Calculated properties

Mg2V4O9 [C2/c] by r2SCAN+U → bulk modulus 183 GPa
BaGdPd2P2 [P63/mmc] by DFT-r2SCAN → bulk modulus 92 GPa